Ca3NSb (space group P63/mmc, hexagonal) by PBEsol => hole conductivity effective mass (directional harmonic mean) 0.160 m₀, arithmetic mean of the Voigt and Reuss shear moduli 21.20 GPa, Young's modulus (Voigt–Reuss–Hill average) 54.58 GPa, elastic stiffness coefficient c11 93.09 GPa, elastic stiffness coefficient c12 21.40 GPa
Ba4FeCuO6 (space group C2/m, monoclinic) by HSE06 => hole conductivity effective mass (directional harmonic mean) 1.251 m₀, maximum local spin moment 2.667 Bohr magnetons
SrIn2SnO6 (space group R3, rhombohedral) by r2SCAN+D3(BJ) (remark: doubtful) => hole conductivity effective mass (directional harmonic mean) 3.525 m₀
BaMg2P2O8 (space group R-3, rhombohedral) by PBEsol => hole conductivity effective mass (directional harmonic mean) 2.064 m₀, arithmetic mean of the Voigt and Reuss shear moduli 52.02 GPa, Young's modulus (Voigt–Reuss–Hill average) 126.1 GPa, elastic stiffness coefficient c11 206.6 GPa, elastic stiffness coefficient c12 64.18 GPa
MgCdZn2Se4 (space group P-42m) by r2SCAN+D4 => hole conductivity effective mass (directional harmonic mean) 0.345 m₀
KCoSe2 (space group R3m) by mBEEF => hole conductivity effective mass (directional harmonic mean) 1.042 m₀
NaMg4PAs2 (space group P4/mmm, tetragonal) by mBJ (remark: doubtful) => hole conductivity effective mass (directional harmonic mean) 0.598 m₀
In2Al3P4As (space group R3m) by r2SCAN => hole conductivity effective mass (directional harmonic mean) 0.296 m₀
InGa3Al4As8 (space group R3m) by r2SCAN => hole conductivity effective mass (directional harmonic mean) 0.285 m₀, arithmetic mean of the Voigt and Reuss shear moduli 42.97 GPa, Young's modulus (Voigt–Reuss–Hill average) 107.4 GPa, elastic stiffness coefficient c11 136.4 GPa, elastic stiffness coefficient c12 42.80 GPa
Pd3PtAg2S6 (space group P-3m1, trigonal) by PBEsol (remark: doubtful) => hole conductivity effective mass (directional harmonic mean) 0.680 m₀
Mg5ZnTe3Se3 (space group R3, rhombohedral) by r2SCAN => hole conductivity effective mass (directional harmonic mean) 0.462 m₀, highest phonon frequency at q = 0 for the cell used in the calculation 295.5 cm^-1
KGeAs (space group P3m1, trigonal) by r2SCAN => hole conductivity effective mass (directional harmonic mean) 0.311 m₀
NaYSeTe (space group R3m) by PBEsol (remark: doubtful: two programs disagree under PBEsol) => hole conductivity effective mass (directional harmonic mean) 0.363 m₀
YAlTe3 (space group P21/m, monoclinic) by PBEsol (remark: doubtful) => hole conductivity effective mass (directional harmonic mean) 0.483 m₀
LaIrH6 (space group R-3m, rhombohedral) by vdW-DF-cx => hole conductivity effective mass (directional harmonic mean) 0.424 m₀, arithmetic mean of the Voigt and Reuss shear moduli 50.40 GPa, Young's modulus (Voigt–Reuss–Hill average) 124.1 GPa, elastic stiffness coefficient c11 156.8 GPa, elastic stiffness coefficient c12 40.83 GPa
KIrSe2 (space group R3m) by r2SCAN => hole conductivity effective mass (directional harmonic mean) 0.970 m₀
Pb3CdSTe3 (space group Amm2, orthorhombic) by r2SCAN => hole conductivity effective mass (directional harmonic mean) 0.203 m₀
Cs3KAg2Sb2 (space group Pm) by PBEsol => hole conductivity effective mass (directional harmonic mean) 1.655 m₀, arithmetic mean of the Voigt and Reuss shear moduli 6.60 GPa, Young's modulus (Voigt–Reuss–Hill average) 17.43 GPa, highest phonon frequency at q = 0 for the cell used in the calculation 193.8 cm^-1, E_mix (ref. K2AgSb and Cs2AgSb, both Cmcm) 8.573 meV/atom, Poisson's ratio (Hill) 0.321
Co4P4Se3S (space group R3) by LDA => hole conductivity effective mass (directional harmonic mean) 0.458 m₀
PbGeSi4 (space group Imm2, orthorhombic) by TASK => hole conductivity effective mass (directional harmonic mean) 0.136 m₀
GePtO4 (space group I41md) by r2SCAN+rVV10 => hole conductivity effective mass (directional harmonic mean) 1.816 m₀
Be2CdZnSe4 (space group R3m, rhombohedral) by r2SCAN => hole conductivity effective mass (directional harmonic mean) 0.485 m₀
K2OsO2BrCl3 (space group Fmm2) by r2SCAN+D3(BJ)-ATM (remark: doubtful) => hole conductivity effective mass (directional harmonic mean) 2.026 m₀
Al3PAsSb (space group C2221, orthorhombic) by WC => hole conductivity effective mass (directional harmonic mean) 0.286 m₀